Calculated properties

formula	case	functional	remark	result
CH$_3$ adsorbed on the Mo(110) surface precovered with 7.1 × 10^14 F atoms/cm²	supercell area of 1.12 nm²	rev-vdW-DF2	the layer rearranges into a higher form than its reference, and a lower one may exist	net Bader charge of the adsorbate -0.42 e; work function change upon adsorption, ΔΦ -0.40 eV; ω$_{max}$ of the adsorbate (harmonic) 2908 cm-1
SiH2(NMe2)2 adsorbed on α-cristobalite SiO2(101) with 2.4 OSiMe3 and 2.4 OH per nm²	molecular adsorption, coverage 0.61 nm⁻²	r²SCAN+rVV10	distant slab atoms move, so it may depend on the cell's size; one of several forms of this termination	net Bader charge of the adsorbate 0.07 e; adsorption-induced vacuum level shift -0.07 eV